Calculations on Pt hopping along Si²⁺-O-Si⁴⁺ at a Si(110)/SiO2 interface, model D (across 30: Si-O-Si 163°) at +0.5% strain with PET-MAD (a learned potential) yield an E_f (relative to the atom in c-Si) of 2.91 eV and a migration energy barrier of 0.51 eV.
With the mean of r2SCAN and BEEF-vdW, we obtain for O/Nb(110) at +2% strain an adsorption energy E_ads of O at 1/4 monolayer of -4.94 eV, a differential O chemisorption energy (1/4 → 1/2 ML) of -4.66 eV, an E_ads(O) from 1/2 to 1 ML of -3.97 eV, an adsorbate-induced work function change at 1/4 ML of -0.10 eV, an ω⊥ of adsorbed O at θ = 1/4 ML of 458 cm-1 and a swap energy of the two topmost layers of the oxygen-covered surface of 0.00 eV/atom.
With the mean of r2SCAN and BEEF-vdW, we obtain for O/Al/Ir/Al(111) an adsorption energy E_ads of O at 1/4 monolayer of -4.64 eV, a differential O chemisorption energy (1/4 → 1/2 ML) of -4.67 eV, an E_ads(O) from 1/2 to 1 ML of -5.31 eV, an adsorbate-induced work function change at 1/4 ML of 0.20 eV, an ω⊥ of adsorbed O at θ = 1/4 ML of 451 cm-1 and a swap energy of the two topmost layers of the oxygen-covered surface of 2.4 eV/atom.
Calculations on Ga in place of Ge in the film of an a-Ti0.50(Si,Ge)0.50-on-Si0.5Ge0.5 contact (site 15 of wide sample 4, coordination 5 Ti + 2 Ge + 2 Si) with r2SCAN (our DFT code, on VASP's structure, k points: 3) yield a segregation energy with respect to a bulk site of -0.55 eV and a change in electron Schottky barrier height of -0.002 eV.
With HSE06 + SOC, we obtain for As_Si at the a-Co0.50Si0.50/Si contact (plane 2, site 1, 4 Si neighbours, sample 2) a segregation energy with respect to a bulk site of -1.05 eV and a change in electron Schottky barrier height of -0.430 eV.
With r2SCAN, we obtain for S_Ge at the a-Ti0.50(Si,Ge)0.50/Si0.5Ge0.5 contact (plane 5, site 8, 1 Ge + 3 Si neighbours, wide sample 3) a dopant-induced volume change of 2.62 Å^3, a residual ΔE after dopant removal of 0.00054 eV and a magnitude of the residual volume change ΔV_res after dopant removal of 0.17 Å^3.
With HSE06 (VASP, unrelaxed), we obtain for Ga_Si at the a-Ni0.50Si0.50/Si contact (plane 3, site 3, 4 Si neighbours, sample 4) a segregation energy with respect to a bulk site of -0.23 eV and a change in electron Schottky barrier height of 0.561 eV.
Calculations on O migration along the O–Si⁴⁺–O path at the Si(001)/SiO2 interface (model A, around site 12, Si–O–Si angles 136° and 139°) with HSE06 yield an E_f (relative to the atom in c-Si) of 4.11 eV, an energy difference for the hop (final minus initial) of 0.640 eV and a migration energy barrier of 0.78 eV.